Relaxed structures from a DFT study of the reaction IrF6* → IrF5* + F* on Al/Ir-terminated IrAl(110) precovered with 9.8 F per nm²

They can include metastable forms and reference structures, such as a clean host or a free molecule. Learned potentials proposed many of the starting structures, and made any amorphous part.

A slab (Al32F10Ir32), relaxed in rev-vdW-DF2 with the first 32 atoms held:
74
Lattice="10.4141 0 0 -3.4714 9.8185 0 0 0 25" pbc="T T F"
Ir 0.868 1.227 6
Al 3.471 1.227 6
Ir 6.075 1.227 6
Al 8.678 1.227 6
Al 0 3.682 6
Ir 2.603 3.682 6
Al 5.207 3.682 6
Ir 7.81 3.682 6
Ir -0.868 6.136 6
Al 1.736 6.136 6
Ir 4.339 6.136 6
Al 6.943 6.136 6
Al -1.736 8.591 6
Ir 0.868 8.591 6
Al 3.471 8.591 6
Ir 6.075 8.591 6
Al 0 0 8.126
Ir 2.603 0 8.126
Al 5.207 0 8.126
Ir 7.81 0 8.126
Ir -0.868 2.455 8.126
Al 1.736 2.455 8.126
Ir 4.339 2.455 8.126
Al 6.943 2.455 8.126
Al -1.736 4.909 8.126
Ir 0.868 4.909 8.126
Al 3.471 4.909 8.126
Ir 6.075 4.909 8.126
Ir -2.603 7.364 8.126
Al 0 7.364 8.126
Ir 2.603 7.364 8.126
Al 5.207 7.364 8.126
Al 3.498 1.221 10.232
Ir 6.087 1.238 10.209
Al 8.66 1.218 10.242
Al -0.016 3.688 10.21
Ir 2.597 3.678 10.236
Al 5.212 3.695 10.207
Ir 7.792 3.694 10.216
Ir -0.903 6.143 10.206
Al 1.725 6.139 10.221
Ir 4.296 6.16 10.222
Al -1.743 8.582 10.24
Ir 0.858 8.597 10.152
Ir 6.061 8.606 10.194
Ir 0.889 1.234 10.255
Al 6.941 6.143 10.251
Al 3.47 8.589 10.276
Ir 7.645 0.076 12.227
Ir 4.287 2.545 12.175
Ir 9.475 2.547 12.188
Ir 0.697 4.964 12.177
Ir 5.89 5.071 12.182
Ir 2.285 7.523 12.186
Ir 7.551 7.498 12.231
Ir -0.719 9.728 12.198
Al 10.388 0.069 12.456
Al 1.764 2.457 12.589
Al 7.016 2.613 12.644
Al 3.372 5.041 12.599
Al -0.26 7.245 12.585
Al 5.215 0.134 13.173
F 0.805 1.339 13.768
F 2.205 3.907 13.782
Al -1.29 4.602 13.808
Al 5.416 7.044 13.834
F 5.82 1.972 13.901
F 7.326 4.19 13.872
F 3.643 6.335 13.959
F -1.474 6.448 13.952
F 4.869 8.705 14.027
F 1.449 9.428 14.743
F -0.685 4.111 15.275
F 6.121 6.551 15.259
